Simulation summary

Within HSE06, a (1 1 0)-oriented In<sub>3</sub>Hf<sub>5</sub> surface (P4/mmm) (6.5 Å slab) is found to have a calculated bandgap of 0.00 eV.
Within vdW-DF-C09, a (11-20)-oriented AlGaBa surface (P-6m2) (4.4 Å slab) (remark: doubtful: the gap is so narrow that the bands may be crossed or inverted) is found to have a calculated bandgap of 0.04 eV.
a (1 1 0)-oriented PtSrBa surface (F-43m) (21.0 Å slab) was studied in PBEsol, where its calculated bandgap equals 0.00 eV.
The (10-10) surface of Ag2PbMnCl6 (R-3) (7.7 Å film) was studied in PBEsol, where its calculated bandgap equals 1.88 eV.
Within HSE06, GaRhVTi (F-43m) is found to have a calculated bandgap of 0.78 eV.
a (0 1 0)-oriented Ti<sub>2</sub>N<sub>2</sub>O surface (Cmc2<sub>1</sub>) (9.0 Å slab) was studied in LDA, where its calculated bandgap equals 2.01 eV.
IrY<sub>2</sub>LaO<sub>7</sub> (Cmcm) was studied in r2SCAN, where its calculated bandgap equals 0.00 eV.
SnPbCs<sub>2</sub>GeTe<sub>4</sub> (Cm) was studied in HSE06, where its calculated bandgap equals 1.15 eV.